Computed values

1. bare tetragonal SrTiO3(001), TiO2-ended, ordered monolayer of the sulfonic acid C18H38O3S (R-SO3H → RSO3* + H*, R = octadecyl, H* on a surface anion), 3.3 molecules/nm², 1 per cell: rev-vdW-DF2 (remark: this kind of calculation missed its lab check; such changes were mostly too negative) WF shift vs. uncoated substrate (flat-band vacuum-level step) -1.17 eV
2. lattice diffusion of Ga in Ru: r²SCAN (remark: this method missed its lab check) Arrhenius activation energy for diffusion, including any point-defect formation term 4.66 eV
3. a-InGaZnO4 (cooling rate 270 K/ps), O atom (of those within 4 Å) whose 1s level changes most at an O vacancy (charge +2): LAK ΔSCF on r²SCAN geometries (remark: not checked against measurements; a learned potential made the glass; some sites aren't minima in HSE06; some sites include a lasting rearrangement of the glass) 1σ spread of the O 1s core-level binding-energy shift over 34 sites 0.58 eV
4. amorphous SiO2 of ordinary density, built by bond switching, one HF molecule, at one cell's bottleneck, in a ring of 7 Si and 7 O atoms, centred 2.41 Å from the nearest atom of the undisturbed glass, closest contact H to O 1.66 Å: rev-vdW-DF2 on r²SCAN+rVV10 geometries (remark: not checked against measurements; the glass is a bond-switching model) energy barrier for permeation from the gas phase to the highest saddle point on the most favourable path through the glass -0.09 eV, diffusion barrier (highest point on the lowest-barrier path through the glass, relative to the lowest-energy site) 0.33 eV
5. O vacancy near the interface of nitrided SiO2 on 4H-SiC(11-20), site in the amorphous SiO2 film, 2.0 Å off interface 1, CN = 2 (Si): TASK (remark: one site in one model; one charge is only metastable; the same calculation in HSE06 missed its lab check) position of the +2/0 charge transition level relative to the valence-band maximum of 4H-SiC -0.45 eV, position of the +1/0 charge transition level relative to the valence-band maximum of 4H-SiC -1.07 eV
6. amorphous phase of In-Ga-Zn-O with 1:3:6 cation stoichiometry, Zn atom (bonded to 4 O; 3.92 Å from the defect) at an O vacancy with one H 2.5 Å away (charge -1; as H on metal; the missing O was bonded to 1 Ga and 2 Zn; the metals nearest to the vacant site are Zn at 1.3 Å, Ga at 1.7 Å, Ga at 2.8 Å, Zn at 2.9 Å and Zn at 3.4 Å): r²SCAN (remark: not checked against measurements; a learned potential made the glass; metals trap two of the electrons, and in HSE06 such forms are almost never as stable as charge +1; without the cell's charged background, about 0.2 eV higher per unit of positive charge; with the core hole its sign may differ) initial-state Zn 1s core-level binding energy shift relative to the Zn average in the defect-free film -0.07 eV, initial-state Zn 1s core-level binding energy shift relative to the same atom in the defect-free structure -0.06 eV
7. hydroxylated α-Al2O3(0001) slab bearing 15.3 bridging OH per square nanometer of surface, band of the bend of OH bonded to two Al (the 3rd highest in wavenumber of 3 such; 2 modes per cell) at the reacting site after the step O-H* + SiPh(OMe)3 → O-SiPh(OMe)2* + MeOH, cell area 1.4 nm²: r²SCAN+rVV10 (remark: such values missed their lab check in r2SCAN+rVV10; the product may have lower forms) min. harmonic freq. in the band 849 1/cm, harmonic frequency ω of the band's highest-frequency mode 855 1/cm
8. indium phosphide (InP) [F-43m], V_In at the P core of the Lomer edge dislocation, Burgers vector 1/2⟨110⟩, line along ⟨110⟩, glide plane (001), core structure: 5/7 ring, one defect per 16.7 Å of line: r²SCAN (remark: this method missed its lab check in Si; includes the potential of a charged line, which depends on the cell; the crystal between the cell's cores is strongly sheared; a neighbour fills the vacancy at the core or in the bulk) binding energy to the dislocation in charge state +1 (positive = attractive) 2.23 eV
9. titanium carbide (TiC) [Fm-3m], interstitial argon (Ar_i) diffusion, host C pushed off its site and replaced by Ar in the relaxed initial state: RPBE on rescaled r²SCAN geometries (remark: not checked against measurements; the lowest interstitial has a host atom off its site, which may take a high barrier to reach; the small cell strains the saddle, raising its energy; a lower path may have been missed) 3D migration energy barrier Em without zero-point correction 4.73 eV, migration energy Em for three-dimensional diffusion including r2SCAN ZPE 4.73 eV
10. amorphous phase of In-Ga-Zn-O with 1:1:2 cation stoichiometry, O atom (neighbours Zn at 2.02 Å (which has 4 O), Zn at 2.05 Å (4 O), Zn at 2.07 Å (5 O), In at 2.11 Å (5 O); 2.41 Å from the defect) at an O vacancy with one H 4.0 Å away (charge 0; as H on metal; the missing O was bonded to 2 In and 2 Zn; the metals nearest to the vacant site are Ga at 1.8 Å, In at 2.0 Å, Zn at 2.1 Å, Zn at 2.8 Å and Zn at 3.3 Å): HSE06 on r²SCAN geometries (remark: a learned potential made the glass; this form is never the stable one in HSE06) s contribution to the local spin moment in the PAW sphere 0.003 electrons, on-site p spin magnetisation within the PAW radius 0.046 electrons
11. an O vacancy near the interface of Si4O5N2 on Si(001), 0.6 Å into the amorphous Si4O5N2 from interface 1: HISS (remark: one site in one model; one charge is only metastable; the same calculation in HSE06 missed its lab check) E(+2/0) − EV, with EV of Si -0.14 eV, E(+1/0) − EV, with EV of Si -0.35 eV, E(0/-1) − EV, with EV of Si 1.78 eV, E(-1/-2) − EV, with EV of Si 2.35 eV
12. *Ti(CH3)Cl3 → *Ti(CH3)Cl2 + *Cl on the N/Ti-terminated TiN(100) facet: rev-vdW-DF2 (remark: this method puts whole depositions too far uphill) reaction energy at infinite separation of the adsorbed species 0.88 eV